DFT results

At the PBEsol + Landauer transport level, the CsCl-type NiAl(110) / about 10 Å of melt-quenched TaN / CsCl-type NiAl(110) junction (most stable of 3 small samples, stacking sequence given bottom to top, close-packed rows aligned) (remark: the same calculation in r2SCAN missed its lab check on sharp joins of pure metals; a learned potential made the glass) shows a specific resistance of 3.42 fΩ m², a mean electron reflection probability of 78.2 % and a Landauer conductance per area of 0.2284 ×10¹⁵ S/m².

According to PBEsol + Landauer transport, a pair of cubic L1_2 Al$_{3}$Sc(111) leads joined through 11.5 × 10¹⁴ atoms cm⁻² of fluorine (order bottom → top, close-packed rows parallel, leads in twin relation) (remark: the same calculation in r2SCAN missed its lab check on sharp joins of pure metals; an idealized interface; a lower structure may exist) has a specific resistance of 3.43 fΩ m², a mean electron reflection probability of 65.0 % and a Landauer conductance per area of 0.1896 ×10¹⁵ S/m².

At the PBEsol + Landauer transport level, the Σ3 (11-1)/(-1-15)[1-10] asymmetric tilt grain boundary in rock-salt TaC (remark: the same calculation in r2SCAN missed its lab check on pure metals' clean boundaries) shows a specific resistance of 2.69 fΩ m², a mean electron reflection probability (incident from the (11-1) grain) of 75.7 %, a mean electron reflection probability (incident from the (-1-15) grain) of 72.8 % and a Landauer conductance per area of 0.2762 ×10¹⁵ S/m².

According to PBEsol + Landauer transport, the asymmetric 27.8° grain boundary (2 -8 7)/(-10 4 1) (Σ13) in L12 Ni3Si (remark: the same calculation in r2SCAN missed its lab check on pure metals' clean boundaries; may depend on the cell's size) has a specific resistance of 8.62 fΩ m², a mean electron reflection probability (incident from the (2 -8 7) grain) of 71.6 %, a mean electron reflection probability (incident from the (-10 4 1) grain) of 70.5 % and a Landauer conductance per area of 0.08243 ×10¹⁵ S/m².

According to r2SCAN + Landauer transport, the [010]-tilt symmetric (301) grain boundary in WSi$_{2}$ (C11b structure) (remark: this method missed its lab check on pure metals' clean boundaries; may not be converged; sensitive to the cell, as the crystal has few channels) has a specific resistance of 12.1 fΩ m², a mean electron reflection probability of 61.7 % and a Landauer conductance per area of 0.05110 ×10¹⁵ S/m².

According to r2SCAN + Landauer transport, the fcc Cu(111) / C11b MoSi2(110) junction (listed from the bottom up, matched at 3:1 surface cells, strained by up to 1.7%, close-packed rows parallel) (remark: this method missed its lab check on sharp joins of pure metals; an idealized interface; sensitive to the cell, as the crystal has few channels) has a specific resistance of 14.8 fΩ m², a mean electron reflection probability (incident from the lower Cu) of 95.4 %, a mean electron reflection probability (incident from the upper MoSi2) of 55.3 % and a Landauer conductance per area of 0.05090 ×10¹⁵ S/m².

According to r2SCAN + Landauer transport, the fcc Cu(111) / 1 atomic plane of bcc Ta(110) / fcc Cu(111) junction (stacking sequence from the bottom, 14:10:14 surface-cell match, coherency strain at most 2.1%, relative azimuthal rotation of close-packed rows between neighbours 9° then 9°, untwinned leads of identical orientation) (remark: this method missed its lab check on sharp joins of pure metals; an idealized interface; a layer is distorted or partly rebuilt; a lower structure may exist) has a specific resistance of 0.983 fΩ m², a mean electron reflection probability of 52.3 % and a Landauer conductance per area of 0.5324 ×10¹⁵ S/m².

According to PBEsol + Landauer transport, the asymmetric 48.9° grain boundary (1 -4 0)/(-10 -2 7) (Σ51) in CsCl-type OsAl (remark: the same calculation in r2SCAN missed its lab check on pure metals' clean boundaries; a lower structure may exist) has a specific resistance of 1.72 fΩ m², a mean electron reflection probability (incident from the (1 -4 0) grain) of 68.6 %, a mean electron reflection probability (incident from the (-10 -2 7) grain) of 70.4 % and a Landauer conductance per area of 0.4053 ×10¹⁵ S/m².

At the PBEsol + Landauer transport level, the fcc Cu(111) / 4 atomic planes of hcp Ti(0001) / hcp Ru(0001) junction (lowest layer named first, shared in-plane supercell holding 19:13:16 surface cells, peak strain 2.4%, angle between close-packed rows across the lower interface 10°, across the upper 14°) (remark: the same calculation in r2SCAN missed its lab check on sharp joins of pure metals; an idealized interface) shows a specific resistance of 3.61 fΩ m², a mean electron reflection probability (incident from the lower Cu) of 79.5 %, a mean electron reflection probability (incident from the upper Ru) of 86.1 % and a Landauer conductance per area of 0.2293 ×10¹⁵ S/m².

At the PBEsol + Landauer transport level, the (312) twin boundary in MnP-type NiSi (remark: the same calculation in r2SCAN missed its lab check on pure metals' clean boundaries; a lower structure may exist) shows a specific resistance of 2.36 fΩ m², a mean electron reflection probability of 60.2 % and a Landauer conductance per area of 0.2554 ×10¹⁵ S/m².

According to LAK + Landauer transport, the [001] symmetric tilt grain boundary Σ17(530) of fcc aluminum (remark: the same calculation in r2SCAN missed its lab check) has a specific resistance of 0.420 fΩ m², a mean electron reflection probability of 36.5 % and a Landauer conductance per area of 0.8691 ×10¹⁵ S/m².

According to LAK + Landauer transport, the C49 ZrSi2(001) / 7.3 Cl atoms per nm² / C49 ZrSi2(001) junction (listed from the bottom up, close-packed rows parallel) (remark: the same calculation in r2SCAN missed its lab check on sharp joins of pure metals; an idealized interface; may not be converged; a lower structure may exist) has a specific resistance of 17.0 fΩ m², a mean electron reflection probability of 86.3 % and a Landauer conductance per area of 0.05078 ×10¹⁵ S/m².

At the LAK + Landauer transport level, the (110)/(114) asymmetric tilt interface between two fcc Cu grains in the Σ3 misorientation about [1$\bar{1}$0] (remark: the same calculation in r2SCAN missed its lab check) shows a specific resistance of 0.100 fΩ m², a mean electron reflection probability (incident from the (110) grain) of 11.9 %, a mean electron reflection probability (incident from the (114) grain) of 8.76 % and a Landauer conductance per area of 1.031 ×10¹⁵ S/m².

At the PBEsol + SOC + Landauer transport level, the bcc Mo(110) / Ta-terminated CuAl2-type Ta2Si(110) junction (written bottom/top, 10:3 surface unit cells matched, mismatch strain up to 2%, each crystal twisted by 1° from the previous one (close-packed rows)) (remark: the same calculation in r2SCAN missed its lab check on sharp joins of pure metals; an idealized interface) shows a specific resistance of 4.38 fΩ m², a mean electron reflection probability (incident from the lower Mo) of 87.6 %, a mean electron reflection probability (incident from the upper Ta2Si) of 44.6 % and a Landauer conductance per area of 0.1509 ×10¹⁵ S/m².

According to r2SCAN + Landauer transport, the [1$\bar{1}$0] symmetric tilt grain boundary Σ17(223) of fcc iridium (remark: this method missed its lab check; may not be converged) has a specific resistance of 0.535 fΩ m², a mean electron reflection probability of 51.0 % and a Landauer conductance per area of 0.9525 ×10¹⁵ S/m².

At the PBEsol + SOC + Landauer transport level, the TaN(111) (B1, Ta-terminated)/Cu(111) (A1) heterojunction (written bottom/top, 9:13 surface unit cells matched, mismatch strain up to 1.2%, each crystal twisted by 14° from the previous one (close-packed rows)) (remark: the same calculation in r2SCAN missed its lab check on sharp joins of pure metals; an idealized interface) shows a specific resistance of 1.41 fΩ m², a mean electron reflection probability (incident from the lower TaN) of 71.2 %, a mean electron reflection probability (incident from the upper Cu) of 58.6 % and a Landauer conductance per area of 0.4599 ×10¹⁵ S/m².

According to PBEsol + Landauer transport, the Σ9 (110) twist grain boundary in bcc Mo (remark: the same calculation in r2SCAN missed its lab check) has a specific resistance of 1.00 fΩ m², a mean electron reflection probability of 54.6 % and a Landauer conductance per area of 0.5442 ×10¹⁵ S/m².

According to LAK + Landauer transport, the (44$\bar{5}$)/($\bar{2}$$\bar{2}$7) asymmetric tilt interface between two fcc Rh grains in the Σ3 misorientation about [1$\bar{1}$0] (remark: the same calculation in r2SCAN missed its lab check) has a specific resistance of 0.398 fΩ m², a mean electron reflection probability (incident from the (44-5) grain) of 46.4 %, a mean electron reflection probability (incident from the (-2-27) grain) of 49.6 % and a Landauer conductance per area of 1.204 ×10¹⁵ S/m².

According to PBEsol + Landauer transport, the Ti-terminated rock-salt TiN(111) / C54 TiSi2(001) junction (layers listed bottom to top, 7:3 surface-cell match, strain up to 2.3%, close-packed rows of each crystal rotated 18° from those of the previous one, a < b < c setting) (remark: the same calculation in r2SCAN missed its lab check on sharp joins of pure metals; an idealized interface) has a specific resistance of 1.69 fΩ m², a mean electron reflection probability (incident from the lower TiN) of 74.6 %, a mean electron reflection probability (incident from the upper TiSi2) of 38.7 % and a Landauer conductance per area of 0.3362 ×10¹⁵ S/m².

According to PBEsol + Landauer transport, the fcc Ag(111)/hcp Ru(0001) interface (written bottom/top, 12:13 surface unit cells matched, mismatch strain up to 1.6%, each crystal twisted by 16° from the previous one (close-packed rows)) (remark: the same calculation in r2SCAN missed its lab check; an idealized interface) has a specific resistance of 1.96 fΩ m², a mean electron reflection probability (incident from the lower Ag) of 59.0 %, a mean electron reflection probability (incident from the upper Ru) of 78.8 % and a Landauer conductance per area of 0.3509 ×10¹⁵ S/m².

According to LAK + Landauer transport, the C11b MoSi2(110) / 1 atomic plane of rock-salt TiN(001) / C11b MoSi2(110) junction (lowest layer named first, shared in-plane supercell holding 6:12:6 surface cells, peak strain 2.5%, angle between close-packed rows across the lower interface 3°, across the upper 3°) (remark: the same calculation in r2SCAN missed its lab check on sharp joins of pure metals; an idealized interface; a layer is distorted or partly rebuilt; sensitive to the cell, as the crystal has few channels) has a specific resistance of 17.8 fΩ m², a mean electron reflection probability of 65.0 % and a Landauer conductance per area of 0.03640 ×10¹⁵ S/m².

At the PBEsol + Landauer transport level, the C11b WSi2(110) / 7 atomic planes of Ti-terminated rock-salt TiN(111) / C11b WSi2(110) junction (listed from the bottom up, matched at 3:7:3 surface cells, strained by up to 1%, each crystal's close-packed rows turned from the last one's by 19° then 19°) (remark: the same calculation in r2SCAN missed its lab check on sharp joins of pure metals; an idealized interface; sensitive to the cell, as the crystal has few channels) shows a specific resistance of 8.29 fΩ m², a mean electron reflection probability of 53.5 % and a Landauer conductance per area of 0.06452 ×10¹⁵ S/m².

According to PBEsol + Landauer transport, the (0001) twin boundary in WC-type TaN (remark: the same calculation in r2SCAN missed its lab check on pure metals' clean boundaries; sensitive to the cell, as the crystal has few channels) has a specific resistance of 77.9 fΩ m², a mean electron reflection probability of 71.1 % and a Landauer conductance per area of 0.009126 ×10¹⁵ S/m².

According to r2SCAN + Landauer transport, the Al-rich anti-phase boundary on the (1 0 0) plane with translation vector 1/2[1 $\bar{1}$ 1] in RuAl (CsCl structure) (remark: this method missed its lab check on pure metals' clean boundaries) has a specific resistance of 1.90 fΩ m², a mean electron reflection probability of 70.7 % and a Landauer conductance per area of 0.3718 ×10¹⁵ S/m².